DFT results

[TPSS] GeS, 2D slab: electron affinity = 3.14 eV
[revPBE] Sr2ScS3F (I4mm), at 4.5 GPa (remark: doubtful): hole effective mass (harmonic mean over directions) = 0.530 m0
[PBE+D3(BJ)] MoVS2Se2 (P-6m2): DOS near EF (about ±0.2 eV) = 0.423 states/eV per atom, spin polarization near the Fermi level = -45.04 %, largest local spin magnetic moment μ_spin = 0.635 Bohr magnetons
[GGA-PBEsol] Y2InGaO6 (P-6m2): hole effective mass (harmonic mean over directions) = 1.156 m0